Computed values

reaction Mo(OH)* → Mo* + OH* on Mo/Si-terminated tetragonal MoSi2(110)
functional: rev-vdW-DF2
remark: this method missed its lab check
forward barrier E_a,fwd, referenced to the adsorbed reactant: 0.87 eV

Ti(CH3)Cl2* → TiCl2* + CH3* on Al-terminated γ-TiAl(110)
functional: rev-vdW-DF2
remark: this method missed its lab check; the saddle has no imaginary mode on a rigid slab; the saddle is mainly another motion than the bond's breaking
forward barrier E_a,fwd, referenced to the adsorbed reactant: 0.67 eV

the reaction TiHBr3* → TiBr3* + H* on Al-terminated Al3Ti(110)
functional: r2SCAN+rVV10//rev-vdW-DF2
remark: the same calculation in rev-vdW-DF2 missed its lab check; may include the slab's own magnetism
forward barrier E_a,fwd, referenced to the adsorbed reactant: 0.68 eV

the reaction H2* → 2 H* on Ir(111)
functional: optB88-vdW//rev-vdW-DF2
remark: the same calculation in rev-vdW-DF2 missed its lab check; a stray imaginary mode, so a lower structure may lie near; the saddle is mainly another motion than the bond's breaking
forward barrier E_a,fwd, referenced to the adsorbed reactant: 0.07 eV
energy of the activated complex relative to the reactant in the gas phase: 0.01 eV

cyclo[C(CH(CH3)2)CH2CH2CH(CH3)CHCH]_ad → cyclo[C(CH(CH3)2)CH2CH2C(CH3)CHCH]_ad + H_ad on the (10-11) surface of Ru
functional: rev-vdW-DF2
remark: this method missed its lab check
forward barrier E_a,fwd, referenced to the adsorbed reactant: 0.14 eV

decomposition of adsorbed CHOH to adsorbed CH and adsorbed OH on the Rh(111) surface
functional: optB88-vdW//rev-vdW-DF2
remark: the same calculation in rev-vdW-DF2 missed its lab check
forward barrier E_a,fwd, referenced to the adsorbed reactant: 0.55 eV

the reaction CH3C(CH2)CH3* → CH3C(CH2)CH2* + H* on Mo(321)
functional: rev-vdW-DF2
remark: this method missed its lab check
forward barrier E_a,fwd, referenced to the adsorbed reactant: 0.26 eV
energy of the activated complex relative to the reactant in the gas phase: -1.42 eV

reaction Ni(CH2CHCH2)(Cp)* → Ni(CH2CHCH)(Cp)* + H* on Ni/Si-terminated NiSi(111) precovered with 2.6 Si per nm², 1.16 nm² cell
functional: optB88-vdW//rev-vdW-DF2
remark: the same calculation in rev-vdW-DF2 missed its lab check on clean surfaces' barriers
forward barrier E_a,fwd, referenced to the adsorbed reactant: 1.03 eV
energy of the activated complex relative to the reactant in the gas phase: -0.77 eV

reaction Si3H8* → SiH3SiH2* + SiH3* on Si-terminated C54-TiSi2(111) precovered with 10.3 Cl per nm², 1.36 nm² cell
functional: r2SCAN+rVV10//rev-vdW-DF2
remark: the same calculation in rev-vdW-DF2 missed its lab check on clean surfaces' barriers; the surface itself rearranges; the layer rearranges into a lower form than its reference; an adsorbed state may be short-lived; it may split as it lands; the layer has a lower arrangement that the search missed; the saddle has no imaginary mode on a rigid slab; counts from the reactant's rearranged layer; the top may be too high, as its layer is in a higher form than the reactant's; may include a further rebuilding of the surface
forward barrier E_a,fwd, referenced to the adsorbed reactant: 2.65 eV

splitting of CHNH2* into NH2* and CH* on the RuAl(100) surface with aluminum as the outermost layer
functional: r2SCAN+rVV10//rev-vdW-DF2
remark: the same calculation in rev-vdW-DF2 missed its lab check
forward barrier E_a,fwd, referenced to the adsorbed reactant: 0.71 eV

reaction AlCpCl* → AlCl* + (Cp)* on Al/Rh-terminated RhAl(110)
functional: rev-vdW-DF2
remark: this method missed its lab check
forward barrier E_a,fwd, referenced to the adsorbed reactant: 0.29 eV

the reaction CH3O* → HCHO* + H* on Mo/N-terminated β-Mo2N(001)
functional: optB88-vdW//rev-vdW-DF2
remark: the same calculation in rev-vdW-DF2 missed its lab check
forward barrier E_a,fwd, referenced to the adsorbed reactant: 0.81 eV

the reaction cyclo[C(CH2CH3)(SiCl3)CHCHCHCH]* → (EtCp)* + SiCl3* on Si-terminated IrSi(011) (axes b < a < c)
functional: optB88-vdW//rev-vdW-DF2
remark: the same calculation in rev-vdW-DF2 missed its lab check; only an estimate, as no saddle converged
forward barrier E_a,fwd, referenced to the adsorbed reactant: 1.97 eV
energy of the activated complex relative to the reactant in the gas phase: 0.16 eV

reaction Ni(Me-amd)* → Ni* + Me-amd* on Al/Ni-terminated NiAl(110) precovered with 5.3 Al(CH3) per nm², 0.94 nm² cell, Me-amd: N,N'-dimethylacetamidinate
functional: optB88-vdW//rev-vdW-DF2
remark: the same calculation in rev-vdW-DF2 missed its lab check on clean surfaces' barriers; an adsorbed state may be short-lived; the saddle has no imaginary mode on a rigid slab
forward barrier E_a,fwd, referenced to the adsorbed reactant: 0.43 eV
reverse reaction barrier with respect to separately adsorbed products: 1.02 eV

AlH(CH3)I(a) → AlH(CH3)(a) + I(a) on the Al-terminated (001) face of θ-CuAl2
functional: rev-vdW-DF2
remark: this method missed its lab check; an earlier saddle may be higher
forward barrier E_a,fwd, referenced to the adsorbed reactant: 0.13 eV
energy of the activated complex relative to the reactant in the gas phase: -1.75 eV

decomposition of adsorbed OC(O)C(O)CC(O)O to adsorbed CC(O)C(O)O and adsorbed CO2 on the Cu(111) surface
functional: RPBE//rev-vdW-DF2
forward barrier E_a,fwd, referenced to the adsorbed reactant: 0.50 eV

decomposition of adsorbed SiH2N(C(CH3)(NCH3))(CH3) to adsorbed N,N'-dimethylacetamidinate and adsorbed SiH2 over Ni(111), Me-amd: N,N'-dimethylacetamidinate
functional: RPBE//rev-vdW-DF2
forward barrier E_a,fwd, referenced to the adsorbed reactant: 0.33 eV

H atom transfer from adsorbed HCN to the Si-terminated CoSi2(111) surface, leaving CN*
functional: optB88-vdW//rev-vdW-DF2
remark: the same calculation in rev-vdW-DF2 missed its lab check
forward barrier E_a,fwd, referenced to the adsorbed reactant: 1.20 eV
energy of the activated complex relative to the reactant in the gas phase: -0.08 eV

splitting of CHOH* into CH* and OH* on the TaSi2(10-12) surface with silicon as the outermost layer
functional: RPBE//rev-vdW-DF2
remark: the surface itself rearranges
forward barrier E_a,fwd, referenced to the adsorbed reactant: 0.32 eV